With PBEsol, we obtain for gallium-doped zinc blende Al0.83Sc0.17N, 8.33 at.% on the cation sublattice (stress-free, one quasi-random Al36Sc8Ga4N48 cell) (remark: the same calculation in HSE06 missed its lab check) a computed Eg (counting any defect levels) of 3.04 eV.
Calculations on polar orthorhombic (Pca21) ZrO2 with Gd on 6.25% of the cation sites and compensating vacancies on 1.56% of the O sites ((001) film at 0% biaxial strain, one quasi-random Zr30Gd2O63 cell, uniform polarization reversal with oxygen crossing the cation planes, through Pbcm) with HSE06 on r2SCAN+rVV10 geometries (remark: 4f levels left out) yield a computed Eg (at the transition state) of 4.63 eV.
Calculations on Al-doped rutile TiO2 with 2 Al replacing Ti and 1 O vacancy per 16 formula units (lowest arrangement found, (100) film at 0% biaxial strain, space group Fmm2) with HSE06 on r2SCAN+rVV10 geometries (remark: not checked against measurements; functionals give different space groups) yield a computed Eg of 3.51 eV.
Calculations on polar orthorhombic (Pca21) ZrO2 with Gd on 6.25% of the cation sites and Nb on 6.25% of the cation sites (stress-free, one quasi-random Zr28Gd2Nb2O64 cell) with HSE06 (remark: not checked against measurements; 4f levels left out) yield a computed Eg (counting any defect levels) of 4.78 eV.
Calculations on gallium-doped ZrO2, monoclinic P21/c polymorph, 6.25% cation-site substitution, 1.56% of O sites vacant as compensation (clamped to the polar phase's (001) plane at +1% biaxial strain, in its own lowest orientation, one quasi-random Zr30Ga2O63 cell) with LDA (remark: not checked against measurements) yield a computed Eg (counting any defect levels) of 3.55 eV.
Calculations on polar orthorhombic (Pca21) HfO2 with Sc on 12.5% of the cation sites and compensating vacancies on 3.12% of the O sites ((001) film at +2% biaxial strain, one quasi-random Hf28Sc4O62 cell) with HSE06 on r2SCAN+rVV10 geometries (remark: not checked against measurements) yield a computed Eg (counting any defect levels) of 5.46 eV.
Calculations on Pca2₁ ZrO2 with 6.25% Y on cation sites, compensated by vacancies on 1.56% of O sites ((111) film at 0% biaxial strain, one quasi-random Zr30Y2O63 cell, uniform polarization reversal with the polar and spacer layers swapping roles) with HSE06 on r2SCAN+rVV10 geometries yield a computed Eg (at the transition state) of 5.13 eV.
With PBEsol, we obtain for a SrTiO3–BaTiO3 perovskite superlattice with (001) orientation (2 and 2 cation planes in turn, stress-free, space group Cm) (remark: not checked against measurements; its symmetry isn't settled) a computed Eg of 2.08 eV.
With HSE06 on r2SCAN+rVV10 geometries, we obtain for wurtzite-structure AlN with 33.3% of its cation sites occupied by Er (stress-free, one quasi-random Al32Er16N48 cell, lowest unconstrained path found for polarization reversal in 48 formula units) (remark: 4f levels left out) a computed Eg (at the transition state) of 3.79 eV.
Calculations on layered hexagonal Al0.75Sc0.25N, held flat, with Hf substituted on 12.5% of cation sites and 4.17% of cation sites left vacant for charge compensation (stress-free, one quasi-random Al28Sc12Hf6N48 cell) with LDA (remark: the same calculation in HSE06 missed its lab check) yield a computed Eg (counting any defect levels) of 1.66 eV.
Calculations on Mg-doped antipolar orthorhombic Pbca HfO2 with 3.12% Mg on the cation sites and 1.56% charge-compensating O vacancies on the O sites (clamped to the polar phase's (001) plane at -3% biaxial strain, in its own lowest orientation, one quasi-random Hf31MgO63 cell) with HSE06 on r2SCAN+rVV10 geometries (remark: not checked against measurements) yield a computed Eg (counting any defect levels) of 5.49 eV.
Calculations on zinc blende Zn0.67Mg0.33O with Y on 8.33% of the cation sites and compensating vacancies on 4.17% of the cation sites (stress-free, one quasi-random Zn26Mg16Y4O48 cell) with r2SCAN (remark: the same calculation in HSE06 missed its lab check) yield a computed Eg (counting any defect levels) of 1.95 eV.
Calculations on wurtzite-structure GaN with 16.7% of its cation sites occupied by B ((0001) film at -3% biaxial strain, one quasi-random Ga40B8N48 cell, uniform polarization reversal through the layered hexagonal structure) with HSE06 on r2SCAN+rVV10 geometries yield a computed Eg (at the transition state) of 3.20 eV.
Calculations on polar orthorhombic (Pca21) Hf0.5Zr0.5O2 with Ti on 6.25% of the cation sites ((001) film at -1% biaxial strain, one quasi-random Hf15Zr15Ti2O64 cell) with HSE06 on r2SCAN+rVV10 geometries (remark: not checked against measurements) yield a computed Eg (counting any defect levels) of 4.71 eV.
Calculations on titanium-doped tetragonal-phase Hf0.5Zr0.5O2 (P42/nmc), doping level 9.38% of cation sites (stress-free, one quasi-random Zr15Hf14Ti3O64 cell) with HSE06 (remark: not checked against measurements; the tetragonal cell is distorted, and is tetragonal only on average) yield a computed Eg (counting any defect levels) of 5.10 eV.
Calculations on GaN, layered hexagonal, buckling suppressed by constraint, Y dopant on 8.33% of cation sites (clamped to the wurtzite phase's (0001) plane at +2% biaxial strain, one quasi-random Ga44Y4N48 cell) with HSE06 on r2SCAN+rVV10 geometries (remark: this method missed its lab check) yield a computed Eg (counting any defect levels) of 2.76 eV.